DFT results

| crystal | space group | functional | density of states within about 0.2 eV of the Fermi energy [states/eV per atom] |
|---|---|---|---|
| hexagonal Mo2Si2C | P63/mmc | r2SCAN | 0.442 |